TeSe2 (space group C2) by HSE06 hybrid DFT → calculated energy gap 1.17 eV
L12 Zr3Al by r2SCAN meta-GGA → shear modulus G 59 GPa, tensile modulus 149 GPa; vs experiment: Young's modulus = 135 GPa (L1_2)
La3BiS6 (space group R-3), wavelength: 405, thickness: 500, diameter: 20, bias: 1.2, gap: HSE06, bands: semilocal, shift: 0.39 by HSE06, with r2SCAN's spin-orbit correction and a shift set by hand (remark: with an input set by hand) → calculated band gap energy E_g of the photodiode material 2.81 eV
ZrCu4Al2 (space group I4/mmm) by r2SCAN, with independent particles → k_film(248 nm) 2.39, index of refraction of the film at 248 nm 1.51
double perovskite Cs2AgAsCl6 (space group Fm-3m) by r2SCAN+rVV10 → DOS effective mass of electrons m_de 0.89 mₑ, hole DOS mass 1.12 mₑ, smallest vertical gap to the next band up among states near the conduction band edge 2.05 eV, lightest principal electron mass 0.36 mₑ, heaviest principal electron mass 0.36 mₑ, absolute CBM offset between spin channels 0.00 eV
AgMg2GaSe4 (space group Pmn21) by r2SCAN meta-GGA → compression modulus 53 GPa
stannite Cu2MgSnS4 by Boltzmann equation in r2SCAN → relative coherence contribution to the lattice thermal conductivity at 300 K (BTE, r2SCAN) 2.49 %, lattice thermal conductivity anisotropy ratio κ_max/κ_min at 300 K (BTE, r2SCAN) 1.11, smallest eigenvalue of the κ_L tensor at 300 K (r2SCAN-BTE) 5.36 W m-1 K-1, average phonon broadening relative to mode frequency at 300 K from the BTE with the r2SCAN functional 3.36 %, κ_l,avg (300 K, phonon BTE, r2SCAN) 5.75 W m-1 K-1, average lattice thermal conductivity at 300 K for a grain size of 20 nm (r2SCAN) 1.34 W m-1 K-1
X2-Sc2SiO5 by a photodiode's simulation (drift-diffusion, with HSE06's gap and AMSET on r2SCAN's bands) (remark: for evenly absorbed light, since the calculation absorbs none) → photodetector bandwidth 1.21 GHz, saturation current density J_sat 757.3 A/cm²
cubic Sr2Si, (331) face by r2SCAN meta-GGA → surface energy σ 0.58 J/m^2
VFeCoGa (space group F-43m) by r2SCAN meta-GGA → volume 11.8 Å^3/atom
BaSrZrNbO6 (space group F-43m) by HSE06 hybrid DFT → calculated energy gap 0.00 eV
MgCd2O3 (space group Cmcm) by HSE06 hybrid DFT → formation energy from the elements -1.56 eV atom⁻¹